A 2D form of Bi2Te2S (both in-plane lattice constants changed by +4%) was studied in PBE0@PBE, where its ionization energy equals 6.39 eV.

Na3Cl2Br (I4/mmm) (+1% biaxial strain in the (110) plane) was studied in DFT-PBEsol, where its static dielectric constant equals 6.6.

Within DFT-PBE, ordered Si0.5Ge0.3Sn0.2 (R3m, rhombohedral) ((0001) in-plane biaxial strain of +0.75%) is found to have a strain normal to the (0001) plane of -0.284 %.

BiAgCs2IBr5 (I4mm, tetragonal) (P = 4 GPa) was studied in DFT-PBEsol, where its change in volume equals -10.72 %.